{"formula": "cubic MnZrF6", "case": "-0.5% equibiaxial strain in (001)", "xc": "DFT-HSE06", "mass density [g cm⁻³]": 3.098, "⟨d_NN⟩ [Å]": 2.018, "shortest F–neighbor distance in the first coordination shell [Å]": 2.005, "longest center-to-vertex distance in the F coordination polyhedron [Å]": 2.126, "out-of-plane strain ε_⊥ for the (001) orientation [%]": 0.174, "measured": "unstrained MnZrF6 (cubic, ordered ReO3 type, Fm-3m): density 3.177 g/cm³ (X-ray density)"}
{"formula": "ordered AgAl0.5Ga0.5SeTe", "sg": "C2", "xc": "DFT-HSE06", "mass density [g cm⁻³]": 5.407, "⟨d_NN⟩ [Å]": 2.545, "cell length a [Å]": 8.797, "unit cell dimension b [Å]": 11.52, "c lattice constant [Å]": 6.127, "lattice angle β of the conventional cell [deg]": 134.1}
{"formula": "Rb2AlF6", "sg": "P-3m1", "xc": "DFT-PBEsol", "mass density [g cm⁻³]": 3.705, "⟨d_NN⟩ [Å]": 2.060, "cell length a [Å]": 5.815, "c lattice constant [Å]": 4.773, "average distance from the Rb site to its 12 nearest neighbors [Å]": 2.985}
{"formula": "LiSrSb", "sg": "P4/nmm", "xc": "DFT-r2SCAN", "mass density [g cm⁻³]": 4.286, "⟨d_NN⟩ [Å]": 3.043, "cell length a [Å]": 4.762, "c lattice constant [Å]": 7.392, "average distance from the Sr site to its 10 nearest neighbors [Å]": 3.457}
{"formula": "Tl4As3Bi", "sg": "P-43m", "xc": "DFT-r2SCAN", "mass density [g cm⁻³]": 7.809, "⟨d_NN⟩ [Å]": 2.767, "cell length a [Å]": 6.432, "average distance from the Tl site to its 4 nearest neighbors [Å]": 2.787}
{"formula": "LaAsO4", "sg": "I41/amd", "xc": "DFT-r2SCAN", "mass density [g cm⁻³]": 5.125, "⟨d_NN⟩ [Å]": 1.825, "cell length a [Å]": 7.398, "c lattice constant [Å]": 6.578, "average distance between As and its 4 nearest neighbours [Å]": 1.700}
{"formula": "spinel CdRh2O4", "xc": "DFT-r2SCAN", "mass density [g cm⁻³]": 7.462, "⟨d_NN⟩ [Å]": 2.071, "cell length a [Å]": 8.795, "average distance from the Cd site to its 4 nearest neighbors [Å]": 2.177, "measured": "a = 8.781 Å (spinel)"}
{"formula": "CaCu2AgZn2", "sg": "P-3m1", "xc": "DFT-r2SCAN", "mass density [g cm⁻³]": 6.494, "⟨d_NN⟩ [Å]": 2.637, "cell length a [Å]": 4.271, "c lattice constant [Å]": 6.567, "average distance from the Cu site to its 10 nearest neighbors [Å]": 2.782}
{"formula": "Pd5PtCu2", "sg": "I4/mmm", "xc": "DFT-r2SCAN", "mass density [g cm⁻³]": 12.56, "⟨d_NN⟩ [Å]": 2.645, "cell length a [Å]": 3.881, "c lattice constant [Å]": 15.00, "average distance between Pt and its 12 nearest neighbours [Å]": 2.773, "average distance between Pd and its 12 nearest neighbours [Å]": 2.726}
{"formula": "SrLi2SiSSe3", "sg": "Cm", "xc": "DFT-r2SCAN", "mass density [g cm⁻³]": 3.612, "⟨d_NN⟩ [Å]": 2.403, "cell length a [Å]": 8.017, "unit cell dimension b [Å]": 9.642, "c lattice constant [Å]": 6.157, "lattice angle β of the conventional cell [deg]": 129.7}
{"formula": "TaTi4VC3", "sg": "P3m1", "xc": "DFT-PBEsol", "mass density [g cm⁻³]": 6.754, "⟨d_NN⟩ [Å]": 2.091, "cell length a [Å]": 3.006, "c lattice constant [Å]": 14.43, "average distance from the Ti site to its 3 nearest neighbors [Å]": 2.102}
{"formula": "YCo2P2", "sg": "I4/mmm", "xc": "DFT-r2SCAN", "mass density [g cm⁻³]": 6.489, "⟨d_NN⟩ [Å]": 2.373, "cell length a [Å]": 3.836, "c lattice constant [Å]": 9.344, "average distance from the Co site to its 4 nearest neighbors [Å]": 2.224}
{"formula": "Hf2Ti2O", "sg": "P-3m1", "xc": "DFT-r2SCAN", "mass density [g cm⁻³]": 9.472, "⟨d_NN⟩ [Å]": 2.555, "cell length a [Å]": 3.107, "c lattice constant [Å]": 9.829, "average distance from the Ti site to its 12 nearest neighbors [Å]": 3.013}
{"formula": "ScInCO", "sg": "P63mc", "xc": "DFT-r2SCAN", "mass density [g cm⁻³]": 5.586, "⟨d_NN⟩ [Å]": 2.181, "cell length a [Å]": 3.421, "c lattice constant [Å]": 11.02, "average distance from the In site to its 4 nearest neighbors [Å]": 2.206}
{"formula": "Mg3HfZrTiN6", "sg": "C2", "xc": "DFT-r2SCAN", "mass density [g cm⁻³]": 6.060, "⟨d_NN⟩ [Å]": 2.159, "cell length a [Å]": 5.435, "unit cell dimension b [Å]": 9.421, "c lattice constant [Å]": 5.390, "lattice angle β of the conventional cell [deg]": 109.5}
{"formula": "ordered Zn0.2Cd0.8S0.8Te0.2", "sg": "I-4", "xc": "DFT-r2SCAN", "mass density [g cm⁻³]": 4.982, "⟨d_NN⟩ [Å]": 2.477, "cell length a [Å]": 9.330, "c lattice constant [Å]": 5.903, "average distance from the Cd site to its 4 nearest neighbors [Å]": 2.616}
{"formula": "ordered In0.5Ga0.25Al0.25N", "sg": "Pm", "xc": "DFT-HSE06", "mass density [g cm⁻³]": 6.053, "⟨d_NN⟩ [Å]": 1.961, "cell length a [Å]": 5.758, "unit cell dimension b [Å]": 3.325, "c lattice constant [Å]": 5.805, "lattice angle β of the conventional cell [deg]": 109.3}
{"formula": "Ta2TiN3", "sg": "P63/mmc", "xc": "DFT-r2SCAN", "mass density [g cm⁻³]": 11.97, "⟨d_NN⟩ [Å]": 2.188, "cell length a [Å]": 2.915, "c lattice constant [Å]": 17.03, "average distance from the Ti site to its 6 nearest neighbors [Å]": 2.155}
{"formula": "ordered In0.25Ga0.75As", "sg": "Pmm2", "xc": "DFT-r2SCAN", "mass density [g cm⁻³]": 5.374, "⟨d_NN⟩ [Å]": 2.476, "cell length a [Å]": 4.080, "unit cell dimension b [Å]": 8.180, "c lattice constant [Å]": 5.774, "average distance from the As site to its 4 nearest neighbors [Å]": 2.503}
{"formula": "YTaN2O", "sg": "Ima2", "xc": "DFT-PBEsol", "mass density [g cm⁻³]": 8.519, "⟨d_NN⟩ [Å]": 2.072, "cell length a [Å]": 7.770, "unit cell dimension b [Å]": 5.586, "c lattice constant [Å]": 5.638, "average distance from the Y site to its 5 nearest neighbors [Å]": 2.349}
{"formula": "Tl2Al2SeTe3", "sg": "P3m1", "xc": "rVV10", "mass density [g cm⁻³]": 5.781, "⟨d_NN⟩ [Å]": 2.731, "cell length a [Å]": 4.217, "c lattice constant [Å]": 17.24, "average distance from the Tl site to its 4 nearest neighbors [Å]": 2.861}
{"formula": "Y3H3I2ClBr3", "sg": "Cm", "xc": "r2SCAN+D3(BJ)", "mass density [g cm⁻³]": 4.674, "⟨d_NN⟩ [Å]": 2.584, "cell length a [Å]": 6.674, "unit cell dimension b [Å]": 11.56, "c lattice constant [Å]": 7.678, "lattice angle β of the conventional cell [deg]": 106.6}
{"formula": "BaGeN", "sg": "R-3m", "xc": "DFT-r2SCAN", "mass density [g cm⁻³]": 4.942, "⟨d_NN⟩ [Å]": 2.540, "cell length a [Å]": 4.204, "c lattice constant [Å]": 29.50, "average distance from the N site to its 7 nearest neighbors [Å]": 2.758}
{"formula": "Sc2HfLi", "sg": "P4/mmm", "xc": "DFT-PBEsol", "mass density [g cm⁻³]": 5.156, "⟨d_NN⟩ [Å]": 3.101, "cell length a [Å]": 3.159, "c lattice constant [Å]": 8.885, "average distance from the Li site to its 12 nearest neighbors [Å]": 3.200}
{"formula": "pyrophanite (MnTiO3)", "sg": "R-3", "xc": "DFT-r2SCAN", "mass density [g cm⁻³]": 4.662, "⟨d_NN⟩ [Å]": 1.920, "cell length a [Å]": 5.117, "c lattice constant [Å]": 14.21, "average distance from the Ti site to its 6 nearest neighbors [Å]": 1.986, "measured": "density 4.579 g/cm³ (X-ray density), a = 5.155, c = 14.18 Å (pyrophanite, ilmenite type, 298 K, X-ray diffraction)"}
{"formula": "IrCu5", "sg": "R32", "xc": "DFT-r2SCAN", "mass density [g cm⁻³]": 11.69, "⟨d_NN⟩ [Å]": 2.569, "cell length a [Å]": 4.451, "c lattice constant [Å]": 12.67, "average distance from the Ir site to its 12 nearest neighbors [Å]": 2.575}
{"formula": "YPdP", "sg": "P63/mmc", "xc": "DFT-PBEsol", "mass density [g cm⁻³]": 6.857, "⟨d_NN⟩ [Å]": 2.589, "cell length a [Å]": 4.109, "c lattice constant [Å]": 7.495, "average distance from the Y site to its 12 nearest neighbors [Å]": 3.023}
{"formula": "ZrAu4Ag", "sg": "C2/m", "xc": "DFT-PBEsol", "mass density [g cm⁻³]": 15.52, "⟨d_NN⟩ [Å]": 2.867, "cell length a [Å]": 4.969, "unit cell dimension b [Å]": 8.653, "c lattice constant [Å]": 4.997, "lattice angle β of the conventional cell [deg]": 100.7}
{"formula": "NH4Br", "sg": "Imm2", "xc": "DFT-r2SCAN", "mass density [g cm⁻³]": 2.028, "⟨d_NN⟩ [Å]": 1.242, "measured": "NH4Br (solid, Pm-3m): density 2.429 g/cm³ (298 K, cubic)"}
{"formula": "ordered Cs0.2K0.8Cl", "sg": "Immm", "xc": "DFT-r2SCAN", "mass density [g cm⁻³]": 2.300, "⟨d_NN⟩ [Å]": 3.150, "cell length a [Å]": 4.522, "unit cell dimension b [Å]": 6.511, "c lattice constant [Å]": 22.88, "average distance from the K site to its 6 nearest neighbors [Å]": 3.199}
{"formula": "BaGaAs", "sg": "P3m1", "xc": "DFT-r2SCAN", "mass density [g cm⁻³]": 5.449, "⟨d_NN⟩ [Å]": 2.882, "cell length a [Å]": 4.348, "c lattice constant [Å]": 5.250, "average distance from the As site to its 3 nearest neighbors [Å]": 2.683}
{"formula": "Ti2RhPtPb2", "sg": "P-6m2", "xc": "DFT-PBEsol", "mass density [g cm⁻³]": 12.61, "⟨d_NN⟩ [Å]": 2.704, "cell length a [Å]": 4.636, "c lattice constant [Å]": 5.718, "average distance from the Pb site to its 11 nearest neighbors [Å]": 2.905}